Computed values

Formula, Symmetry, Case, Theory, Remark, Result
Ti2TaWN4, P3m1, "+3% biaxial strain in the (0001) plane, other dimensions held", PBEsol, -, "density of states within about 0.2 eV of the Fermi level 0.442 states/eV per atom; energy relative to the unstrained cell 41.17 meV/atom; mean in-plane stress, positive in tension 20.86 GPa"
RuCoSi4, R-3m, -, PBE, -, density of states within about 0.2 eV of the Fermi level 0.333 states/eV per atom
VTaP2, P4/mmm, -, WC, not the ground state, density of states within about 0.2 eV of the Fermi level 0.944 states/eV per atom; mean Fermi velocity 3.698 10⁵ m/s; spin polarisation near the Fermi level 32.62 %; largest spin moment on one atom 0.952 μB
SbB3N4, Pmm2, -, r2SCAN, -, density of states within about 0.2 eV of the Fermi level 0.205 states/eV per atom
Cu2Pt, P-3m1, -, SCAN, -, density of states within about 0.2 eV of the Fermi level 0.349 states/eV per atom; mean Fermi velocity 8.516 10⁵ m/s
Ti3NbSi2Ge2, Pmmm, -, r2SCAN+rVV10, -, density of states within about 0.2 eV of the Fermi level 0.530 states/eV per atom
MoNbTa2P4, P3m1, under biaxial strain of +4.5% in the (0001) plane, PBEsol, -, "density of states within about 0.2 eV of the Fermi level 0.279 states/eV per atom; energy relative to the unstrained cell 52.55 meV/atom; mean in-plane stress, positive in tension 11.82 GPa"
Sn2TaS3Se3, P3m1, constrained to the VSn2S3Se3 lattice, PBE+D3(BJ), -, density of states within about 0.2 eV of the Fermi level 0.238 states/eV per atom